crystal	symmetry	system	method	remark	result
Pd2Si	P4/nmm	-	SevenNet-l3i5 (machine-learned potential)	-	bulk modulus K 179 GPa
Co2Ni3RuTa2	Amm2	-	N12	doubtful	atomic volume 12 Å3/atom
Ca3Cu8Ga3	P-1	neutral Ga antisite on the Cu site (next to 3 Ca, 3 Cu and 4 Ga), 28-atom cell	HSE12	-	electronic density of states near the Fermi level (within about 0.4 eV) 0.304 states/eV per atom
Al5AsSe3Te	Imm2	-	r2SCAN meta-GGA	-	atomic volume 21 Å3/atom